a bilayer of WSSe (S-W-Se from the bottom) on MoSSe (S-Mo-Se from the bottom) in AbA CaC stacking (registry given bottom first, anions in caps, strained to a shared lattice constant a) was studied in HSE06-D3(BJ) on r²SCAN+rVV10 geometries (remark: not checked against measurements), where its electrostatic potential step (vacuum above minus below) equals 1542.1 mV.
Within rev-vdW-DF2, a parallel bilayer of MoSe2 in AbA BcB stacking (under a vertical pressure of 8 GPa, sites lettered from the bottom, anions in capitals) (remark: not checked against measurements) is found to have an electrostatic potential step (vacuum above minus below) of -124.9 mV, an interlayer shear mode of rigid layers of 34.3 cm-1, an interlayer breathing mode of rigid layers of 59.7 cm-1, a splitting of the top two valence bands at K of 149 meV and a mean electrostatic potential at the upper layer's atoms minus the lower's of -118.6 mV.
Within rev-vdW-DF2, a bilayer of H-MoSTe (Te-Mo-S from the bottom) on WSe2 in AbA AbA stacking (registry given bottom first, anions in caps, strained to a shared lattice constant a) (remark: not checked against measurements) is found to have an electrostatic potential step (vacuum above minus below) of -1387.2 mV.
Within r²SCAN+rVV10, a bilayer of α-In2Se3-type In2S3 (fourfold side down) in AbBcA BaAcB stacking (stacking order: bottom → top, anions: uppercase) (remark: not checked against measurements; rough, as the gap is nearly or fully closed; a layer's own planes slip at some shifts, so it may keep its form only by symmetry) is found to have an electrostatic potential step (vacuum above minus below) of -3176.5 mV and an electron transfer from the lower layer to the upper of -2.74 ×10¹² cm⁻².
Within HSE06-D3(BJ) on r²SCAN+rVV10 geometries, a parallel bilayer of MgCl2 on H-MoTe2 midway between AbA BcA and AbA CaB stacking (registry given bottom first, anions in caps, strained to a shared lattice constant a) (remark: not checked against measurements) is found to have an electrostatic potential step (vacuum above minus below) of 129.2 mV.
a 3-layer stack of H-MoTe2 in AbA BcB CaC stacking (stacking order: bottom → top, anions: uppercase) was studied in HSE06-D3(BJ) on r²SCAN+rVV10 geometries (remark: not checked against measurements), where its electrostatic potential step (vacuum above minus below) equals -103.7 mV and its out-of-plane 2D polarization (positive upward) equals -0.918 pC/m.
a MoSe₂(bottom)/WSe₂(middle)/MoSe₂(top) trilayer in AbA BaB AbA registry (registry given bottom first, anions in caps, strained to a shared lattice constant a) was studied in HSE06-D3(BJ) on r²SCAN+rVV10 geometries (remark: not checked against measurements), where its electrostatic potential step (vacuum above minus below) equals 0.0 mV and its out-of-plane 2D polarization (positive upward) equals 0.000 pC/m.
Within rev-vdW-DF2, a parallel bilayer of SnS2 on HfS2 midway between AbC AbC and AbC BcA stacking (sites lettered from the bottom, anions in capitals, strained to a common lattice) (remark: not checked against measurements) is found to have an electrostatic potential step (vacuum above minus below) of -30.2 mV.
an antiparallel bilayer of CdI2-type ZnCl2 on H-MoTe2 midway between AbA BaC and AbA CbA stacking (registry given bottom first, anions in caps, strained to a shared lattice constant a) was studied in HSE06-D3(BJ) on r²SCAN+rVV10 geometries (remark: not checked against measurements), where its electrostatic potential step (vacuum above minus below) equals 116.0 mV.
Within rev-vdW-DF2, a bilayer of α-In2Se3 (fourfold side down) in AbBcA CbBaC stacking (stacking order: bottom → top, anions: uppercase) (remark: not checked against measurements; rough, as the gap is nearly or fully closed; a layer's own planes slip at some shifts, so it may keep its form only by symmetry) is found to have an electrostatic potential step (vacuum above minus below) of -1921.2 mV, an interlayer shear mode of rigid layers of 12.8 cm-1 and an interlayer breathing mode of rigid layers of 21.8 cm-1.
Within rev-vdW-DF2, an antiparallel bilayer of boron phosphide on WS2 midway between AbA Ba and AbA Cb stacking (registry given bottom first, anions in caps, strained to a shared lattice constant a) (remark: not checked against measurements) is found to have an electrostatic potential step (vacuum above minus below) of 158.1 mV.
Within optB86b-vdW, an antiparallel bilayer of SnSe2 on ZrSe2 midway between AbC AcB and AbC BaC stacking (sites lettered from the bottom, anions in capitals, strained to a common lattice) (remark: not checked against measurements) is found to have an electrostatic potential step (vacuum above minus below) of 26.2 mV.
antiparallel bilayer ZrSe₂ with AbC AcB stacking (vertical pressure P_z = 8 GPa, site labels in bottom-up order, uppercase anions) was studied in optB86b-vdW (remark: not checked against measurements), where its electrostatic potential step (vacuum above minus below) equals 85.1 mV, its interlayer shear mode of rigid layers equals 28.6 cm-1, its interlayer breathing mode of rigid layers equals 66.5 cm-1 and its mean electrostatic potential at the upper layer's atoms minus the lower's equals 62.7 mV.
a parallel bilayer of ZrS2 on H-MoTe2 midway between AbA BcA and AbA CaB stacking (registry given bottom first, anions in caps, strained to a shared lattice constant a) was studied in optB86b-vdW (remark: not checked against measurements; rough, as the gap is nearly or fully closed), where its electrostatic potential step (vacuum above minus below) equals -456.9 mV.
Within rev-vdW-DF2, bilayer H-MoSTe (top, Te-Mo-S upward)/MoSe₂ (bottom) with stacking order AbA CbC (registry given bottom first, anions in caps, strained to a shared lattice constant a) (remark: not checked against measurements) is found to have an electrostatic potential step (vacuum above minus below) of -1281.6 mV, an interlayer shear mode of rigid layers of 9.3 cm-1 and an interlayer breathing mode of rigid layers of 26.6 cm-1.
a bilayer of MoSSe (S-Mo-Se from the bottom) midway between AbA BcB and AbA CaC stacking (stacking order: bottom → top, anions: uppercase) was studied in rev-vdW-DF2 (remark: not checked against measurements), where its electrostatic potential step (vacuum above minus below) equals 1386.4 mV.
Within HSE06-D3(BJ) on r²SCAN+rVV10 geometries, antiparallel bilayer SnS₂ with AbC AcB stacking (vertical pressure P_z = 4 GPa, site labels in bottom-up order, uppercase anions) (remark: not checked against measurements) is found to have an electrostatic potential step (vacuum above minus below) of 37.1 mV.
antiparallel bilayer PtS₂ with AbC AcB stacking (biaxial strain ε = -2%, site order: bottom to top, uppercase = anion) was studied in optB86b-vdW (remark: not checked against measurements), where its electrostatic potential step (vacuum above minus below) equals 97.3 mV, its interlayer shear mode of rigid layers equals 19.3 cm-1, its interlayer breathing mode of rigid layers equals 28.7 cm-1 and its mean electrostatic potential at the upper layer's atoms minus the lower's equals 89.9 mV.
Within rev-vdW-DF2, a parallel bilayer of GaSe-type AlTe on InSe midway between AbbA BccB and AbbA CaaC stacking (registry given bottom first, anions in caps, strained to a shared lattice constant a) (remark: not checked against measurements) is found to have an electrostatic potential step (vacuum above minus below) of 163.7 mV.
a 5-layer stack of WSe2 in AbA CaC AbA BcB CaC stacking (stacking order: bottom → top, anions: uppercase) was studied in HSE06-D3(BJ) on r²SCAN+rVV10 geometries (remark: not checked against measurements), where its electrostatic potential step (vacuum above minus below) equals -92.7 mV and its out-of-plane 2D polarization (positive upward) equals -0.821 pC/m.
Within HSE06-D3(BJ) on r²SCAN+rVV10 geometries, a 5-layer stack of MoS2 in AbA BaB AcA CaC AcA stacking (stacking order: bottom → top, anions: uppercase) (remark: not checked against measurements) is found to have an electrostatic potential step (vacuum above minus below) of -52.1 mV and an out-of-plane 2D polarization (positive upward) of -0.461 pC/m.
Within HSE06-D3(BJ) on r²SCAN+rVV10 geometries, an antiparallel bilayer of CdBr2 on InSe midway between AbbA BaC and AbbA CbA stacking (registry given bottom first, anions in caps, strained to a shared lattice constant a) (remark: not checked against measurements) is found to have an electrostatic potential step (vacuum above minus below) of 57.0 mV.
a 3-layer stack of InSe in AbbA CaaC AccA stacking (sites lettered from the bottom, anions in capitals) was studied in HSE06-D3(BJ) on r²SCAN+rVV10 geometries (remark: not checked against measurements), where its electrostatic potential step (vacuum above minus below) equals -1.4 mV and its out-of-plane 2D polarization (positive upward) equals -0.012 pC/m.
an antiparallel bilayer of GaS on H-MoTe2 in AbA BaaB stacking (registry given bottom first, anions in caps, strained to a shared lattice constant a) was studied in HSE06-D3(BJ) on r²SCAN+rVV10 geometries (remark: not checked against measurements), where its electrostatic potential step (vacuum above minus below) equals 28.2 mV.